Simulation summary

compound	space group	case	theory	remark	calculated band gap [eV]
LiRuF6	R-3	-	HSE06	-	3.60
ZrTi2RuN4	R3m	-	HSE06	-	0.00
In2GaAl2N5	I-4m2	-	TPSSh	-	1.67
MoNbRuCu	P2/m	-	HSE06	-	0.00
L21 TiRu2Sn	-	-	v2-sregTM	doubtful: the gap is so narrow that the bands may be crossed or inverted	0.07
Hf2TaV3N6	R32	with the lattice vectors of Hf2TaNb3N6	HSE12+SOC	-	0.00
Ag2ZnTiTe4	I-4	-	PBEsol	-	0.42
BaPdAs	P-6m2	-	r2SCAN-L	-	0.00
BaMgAu2Zn	I-4m2	-	r2SCAN-L	-	0.00
TiV2Sb	Ama2	with the lattice vectors of TiNb2Sb	HSE06	-	0.00
Fe6CoNi2Pd3	C2/m	-	PBEsol	-	0.00
BaPt3	R-3m	-4.5% uniaxial strain along [11-20], other dimensions held	r²SCAN	-	0.00